| compound | symmetry | system | functional | remark | result |
|---|---|---|---|---|---|
| monoclinic Sc4BiAs2 | P2_1/m, No. 11 | neutral Sc vacancy (8-fold site), 28 atoms/cell | v2-sregTM | - | mean density of states in a window of roughly ±0.4 eV centred on EF 0.652 states/eV per atom |
| tetragonal CaYSe2 | P4/mmm, No. 123 | - | HSE | - | mean density of states in a window of roughly ±0.4 eV centred on EF 0.267 states/eV per atom; G_VRH 42.95 GPa; isotropic Young's modulus in the Voigt–Reuss–Hill (VRH) scheme 106.4 GPa; c11 120.5 GPa; c12 65.78 GPa; c13 18.96 GPa |
| monoclinic AgNCO | P2_1/m, No. 11 | Ga incorporated on the Ag sublattice, 1 out of 8 | PBEsol0 | - | calculated widest gap in the density of states around EF 4.692 eV; calculated energy gap between occupied and unoccupied states 4.692 eV |
| tetragonal MgPt4Ni4 | I4/mmm, No. 139 | - | r²SCAN | - | mean density of states in a window of roughly ±0.4 eV centred on EF 0.901 states/eV per atom; spin polarization ratio near the Fermi energy -50.02 %; max. atomic spin moment ms 0.832 μB |
| (010)-oriented orthorhombic La2OS2 surface | Cmc2_1, No. 36 | slab thickness = 22.9 Å | MVS | - | CBM depth below vacuum 2.62 eV |
| tetragonal LaRhGe | I4_1md, No. 109 | - | HSE | - | mean density of states in a window of roughly ±0.2 eV centred on EF 0.433 states/eV per atom |
| (111)-oriented cubic MgGa3 surface | Pm-3m, No. 221 | slab thickness = 4.8 Å | BEEF-vdW | doubtful: the k-mesh, or the interpolation on it, may be too coarse | mean density of states in a window of roughly ±0.2 eV centred on EF 0.415 states/eV per atom |
| (10-10)-oriented hexagonal Sc3CoIn surface | P6_3/mmc, No. 194 | slab thickness = 11.8 Å | r²SCAN | - | work function 3.37 eV |
| trigonal SnGeSSe3 | P3m1, No. 156 | - | HSE06+D3(BJ) | - | calculated widest gap in the density of states around EF 0.582 eV; calculated energy gap between occupied and unoccupied states 0.582 eV |
| orthorhombic Hf2TaGe6 | C222, No. 21 | neutral Ge vacancy (next to 5 Ge, 4 Hf and 1 Ta), 36 atoms/cell | GGA-PBEsol | - | mean density of states in a window of roughly ±0.4 eV centred on EF 0.383 states/eV per atom |
| (11-20)-oriented hexagonal BaZnSi surface | P6_3/mmc, No. 194 | slab thickness = 4.3 Å | HSE | - | calculated band gap Eg 0.87 eV |
| orthorhombic AuGaSe2 | Pna2_1, No. 33 | - | r²SCAN | - | mean atomic volume 25.2 Å3/atom |
| Hf3Mo2Pd | Cmmm | (010) surface, 20.6 Å film | HSE | - | calculated band gap Eg 0.00 eV |
| ZrTa2C3 | Immm | neutral Zr vacancy, 30-atom cell | GGA-PBEsol | - | mean density of states in a window of roughly ±0.4 eV centred on EF 0.255 states/eV per atom |
| monoclinic NbMoSe4 | C2/m, No. 12 | - | MACE-MPA-0 (machine-learned potential) | doubtful: it includes the strain energy of another functional's geometry | enthalpy of formation -0.74 eV per atom |
| TiTaV2O6 | R3 | neutral Ti-on-V antisite (site 2 of 2), 40-atom cell, from the pure elements | DFT-LDA | doubtful: it includes the strain energy of another functional's geometry | formation enthalpy -2.06 eV |
| B1 ScS | - | Zn incorporated on the Sc sublattice, x_Zn = 12.5% | HISS | - | mean density of states in a window of roughly ±0.4 eV centred on EF 0.485 states/eV per atom |
| triclinic PtTeSe4 | P-1, No. 2 | two-dimensional (2D) nanosheet, 1-layer | HSEsol | - | calculated band gap Eg 1.13 eV |
| Mg3RhPt2 | P-3m1 | (10-10) surface, 3.8 Å film | GGA-PBEsol | - | work function 3.47 eV |
| HfCo6Ga5 | Cmmm | - | r²SCAN | - | mean atomic volume 12.3 Å3/atom |
| A15 Mo3Si | - | Co incorporated on the Mo sublattice, 1 out of 24 | GGA-PBEsol | - | mean density of states in a window of roughly ±0.4 eV centred on EF 0.562 states/eV per atom; spin polarization ratio near the Fermi energy -0.35 %; net magnetic moment of the simulation cell (spin only) 0.468 μB; max. atomic spin moment ms 0.387 μB |
| orthorhombic Cs4H3Br | Pmmm, No. 47 | - | HSEsol | doubtful | directionally averaged hole effective mass (harmonic mean) 0.915 m_e |
| tetragonal YHfIr2 | P4/mmm, No. 123 | - | vdW-DF2 | without LO-TO splitting | ω_max(Γ) 170 cm-1 |
| Pd8CuIn2 | - | film, in (100) orientation,, ~13 Å thick, indexed on the ordered crystal's axes, outermost In replaced by Ga | SG4 | - | mean density of states in a window of roughly ±0.2 eV centred on EF 0.605 states/eV per atom |